DFT results

At the RPBE on r²SCAN geometries level, diffusion of interstitial beryllium in W (Pm-3n) (remark: the same calculation in r2SCAN missed its lab check) shows an energy of the highest saddle above the substitutional guest of 2.79 eV.